Calculated properties

| crystal | system | method | remark | E_a from the adsorbed reactant [eV] | E_TS − E(gas-phase reactant) [eV] |
|---|---|---|---|---|---|
| the reaction Ru(chd)(CO)3* → Ru(CO)3* + chd* on Ru(10-11) | chd: 1,3-cyclohexadiene | RPBE//rev-vdW-DF2 | the saddle has no imaginary mode on a rigid slab; the barrier may be too low, as DFT didn't follow the whole path; an earlier saddle may be higher | 0.16 | -1.41 |